Within r2SCAN+D3(BJ), C26H10N4 [P-1, #2] (at a pressure of 2 GPa) is found to have a lowest optical phonon frequency at Γ (imaginary shown as negative) of 56.11 cm^-1.